Computed values

Formula & Space group & Case & Theory & Remark & Result \\
\hline
beta-trisilicon tetranitride & - & interstitial Ag, charge -2, spin 1/2, about Cs symmetry, nucleus: Si with 4 N at 1.69 to 1.75 Å, 3.2 Å from the atom with the most spin, mean of 2 alike & PBEsol on HSE06 geometries & this charge is never the stable one; the isotropic part lacks core polarization & isotropic ²⁹Si hyperfine coupling a -38.2 MHz; axial ²⁹Si hyperfine coupling b (A∥ = a + 2b) -1.96 MHz \\
decomposition of CH$_3$CH* to CH$_3$* + CH* on D0₂₃-structured (I4/mmm) ZrAl$_3$(110) with Al termination & - & - & r2SCAN+rVV10//rev-vdW-DF2 & not checked against measurements & reaction energy (each species adsorbed separately) 0.10 eV \\
SiCl$_4$ on Si-terminated NbSi$_2$(10$\bar{1}$2) with a preadsorbed N(CH$_3$)$_2$ density of 3.3 × 10¹⁴ cm⁻² & - & slab area 1.53 × 10⁻¹⁴ cm² per cell & rev-vdW-DF2 & this method missed its lab check on clean surfaces; the search may have missed a lower arrangement of the layer & adsorption energy (negative if bound) -0.46 eV; change in adsorption energy from the clean surface (positive if weaker) -0.05 eV \\
Ca/Nb co-doped tetragonal ZrO$_2$ (P42/nmc) with 6.25% Ca and 12.5% Nb on the cation sites & - & unstressed, disorder represented by a single Zr$_{26}$Nb$_4$Ca$_2$O$_{64}$ quasirandom cell & r2SCAN+rVV10 & - & effective coordination number of Nb 5.2; mean bond length of Nb 1.974 Å; effective coordination number of Zr 6.4; mean bond length of Zr 2.143 Å; effective coordination number of Ca 7.6; mean bond length of Ca 2.340 Å \\
a-In–Ga–Zn–O with cation ratio In:Ga:Zn = 5:1:3 & - & O atom (bonded to 3 In and 1 Zn; 3.37 Å from the defect) at an O vacancy holding one H (charge -1; as H on metal; the missing O was bonded to 3 In and 1 Zn; nearest metals In at 1.6 Å, In at 2.0 Å, Zn at 2.1 Å, In at 2.7 Å and In at 3.4 Å) & DFT-r2SCAN & not checked against measurements; a learned potential made the glass; it may ionize in a larger cell; metals trap two of the electrons, and in HSE06 such forms are almost never as stable as charge +1; without the cell's charged background, about 0.2 eV higher per unit of positive charge; with the core hole its sign may differ & initial-state O 1s binding-energy shift (relative to its element's mean in the defect-free film) 0.09 eV; initial-state O 1s binding-energy shift (relative to the same atom without the defect) -0.08 eV \\
reaction of Nb(CH$_3$)$_3$Cl$_2$ with CH$_3$OH to form Nb(CH$_3$O)(CH$_3$)$_3$Cl and HCl in the gas phase & - & - & transition-state theory with Eckart tunneling on ωB97M-V//ωB97X-D3(BJ) & this method missed its lab check on rates & log10 of the rate constant in cm³ molecule⁻¹ s⁻¹ (100 °C, high-pressure limit) -17.3; log10 of the rate constant in cm³ molecule⁻¹ s⁻¹ (200 °C, high-pressure limit) -16.7; log10 of the rate constant in cm³ molecule⁻¹ s⁻¹ (300 °C, high-pressure limit) -16.2; log10 of the rate constant in cm³ molecule⁻¹ s⁻¹ (400 °C, high-pressure limit) -15.8 \\
decomposition of SiIN(C(CH$_3$)(NCH(CH$_3$)$_2$))(CH(CH$_3$)$_2$)* into SiN(C(CH$_3$)(NCH(CH$_3$)$_2$))(CH(CH$_3$)$_2$)* and I* on the Ni/Si termination of NiSi(010) (b < a < c axis convention) & - & - & optB88-vdW//rev-vdW-DF2 & the same calculation in rev-vdW-DF2 missed its lab check & activation barrier from the adsorbed reactant 0.10 eV \\
Ni-Al compound Ni$_2$Al$_3$ & P$\bar{3}$m1, No. 164 & diffusion of interstitial I, in its stable configuration I displaces Al and occupies its site, along [001], where diffusion is fastest, I2 pressure of 1 bar, dilute limit assumed, compound formation neglected & r2SCAN + harmonic transition-state theory & not checked against measurements; the lowest interstitial has a host atom off its site, which may take a high barrier to reach; in the undisturbed crystal it would dissolve less, bind to vacancies much more strongly and perhaps move faster; one saddle of the network is mostly a move of host atoms, with an assumed prefactor; reaching this path from the most stable site may cost more & log10 of the permeability in atoms/(m s) (100 °C) -63.3; log10 of the permeability in atoms/(m s) (400 °C) -27.5; log10 of the permeability in atoms/(m s) (800 °C) -10.7 \\